First-principles data

crystal & case & theory & remark & Arrhenius activation energy for molecular desorption (400 °C) [eV] & log10 k$_{des}$ (k$_{des}$ in s⁻¹) for desorption of the intact molecule at 250 °C & log10 k$_{des}$ (k$_{des}$ in s⁻¹) for desorption of the intact molecule at 400 °C & log10 k$_{des}$ (k$_{des}$ in s⁻¹) for desorption of the intact molecule at 550 °C \\
\hline
amorphous Al$_{2}$O$_{3}$ with 7.2×10¹⁴ OH/cm² & MoO2Cl2 adsorbed on a full inhibitor layer of (dimethylamino)dimethyl(3,3,3-trifluoropropyl)silane (bound by SiMe2(C2H4CF3)(NMe2) + H* → SiC5H10F3* + C2H7N; 1.8 per nm²), less one molecule per cell,, slab cell with a surface area of 1.11 nm² & transition-state theory on ωB97M-V//r²SCAN+rVV10 & not checked against measurements; one patch of a glass that a learned potential made; the slab has a lower form; with estimated vibrations & 1.45 & 3.8 & 6.9 & 8.9 \\